Calculated properties

1. N diffusion along the Σ3 (111)[1-10] symmetric tilt grain boundary in fcc Rh: r2SCAN (remark: this method missed its lab check) segregation energy from its most stable site in bulk Rh (negative if bound) 0.00 eV